VAu2 [Immm] by PET-OMat-S (machine-learned potential) (remark: not the ground state; doubtful: it relaxed to a cell whose proportions differ from the given one's by over 8%) → bulk modulus B 126 GPa
Y<sub>3</sub>Au [Cmcm] by MACE-MPA-0 (machine-learned potential) → bulk modulus B 46 GPa
Ga<sub>4</sub>C<sub>2</sub>SSe [I-4] by DFT (PBEsol) → bulk modulus B 111 GPa
Ga<sub>5</sub>AlN<sub>6</sub> [Pmm2] by r2SCAN meta-GGA → bulk modulus B 199 GPa
MoIrCu2Al2 [Fmm2] by PET-OMat-S (machine-learned potential) → bulk modulus B 167 GPa
PbGeSi [P-3m1] by SevenNet-l3i5 (machine-learned potential) → bulk modulus B 49 GPa
TaGe [Fm-3m] by DFT (PBEsol) → bulk modulus B 166 GPa
VWB4 [Pmmm] by HSE06 hybrid DFT → bulk modulus B 334 GPa
Fe3Pt2PdNi2 [Pmmm] by EAM (force field) → bulk modulus B 185 GPa
Sn3P4 [P-43m], on the lattice of Ge3P4 by PET-OMat-S (machine-learned potential) → bulk modulus B 81 GPa
InAlTe2 [R-3m] by PET-OMAD-S (machine-learned potential) → bulk modulus B 43 GPa
Zr<sub>6</sub>N<sub>6</sub>TeS<sub>2</sub> [P-31m] by HSE06 hybrid DFT → bulk modulus B 161 GPa
SnSiFe6Ge4 [P6/mmm] by MACE-MPA-0 (machine-learned potential) → bulk modulus B 126 GPa
SrPdPb3 [I4mm], on the lattice of SrPdSn3 by HSE06 hybrid DFT → bulk modulus B 83 GPa
Ba2PdTe [R-3m] by DFT-LDA → bulk modulus B 37 GPa
Pb<sub>2</sub>Cd<sub>2</sub>SnSe<sub>5</sub> [R-3m], R-3m order with 25% unlike pairs by PET-OMat-S (machine-learned potential) → bulk modulus B 51 GPa
ZrFeSi [P4/nmm], on the lattice of LuFeSi by MACE-MPA-0 (machine-learned potential) → bulk modulus B 75 GPa
Nb<sub>2</sub>MoNi [Fm-3m] by HSE06 hybrid DFT (remark: doubtful: the cells may be in different spin or electronic states, so their differences needn't come from the stated change) → bulk modulus B 215 GPa
TaNb<sub>2</sub>MoCo<sub>8</sub> [P3m1] by DFT (PBEsol) → bulk modulus B 257 GPa
LaLuP<sub>2</sub> [P4/mmm] by r2SCAN meta-GGA → bulk modulus B 82 GPa
Pt7Si [Fm-3m] by PET-OMat-S (machine-learned potential) → bulk modulus B 219 GPa
SnS3 [P4/nmm] by DFT-LDA → bulk modulus B 65 GPa
MnCoPd<sub>2</sub>Cu<sub>8</sub> [I4mm] by MACE-MPA-0 (machine-learned potential) → bulk modulus B 134 GPa
MnCo<sub>2</sub>Zn<sub>3</sub> [Cmmm] by MACE-MPA-0 (machine-learned potential) → bulk modulus B 130 GPa